Calculated properties

* ScAl2GaN4 in R-3m, No. 166: AM05 (remark: doubtful: it includes the strain energy of another functional's geometry) heat of formation -1.30 eV/atom